Simulation summary

## Pd2AgZn (P4/mmm, no. 123), gallium replacing zinc (Ga_Zn), x_Ga = 12.5%
OFR2 results
DOS within ~0.4 eV of EF: 0.256 states/eV per atom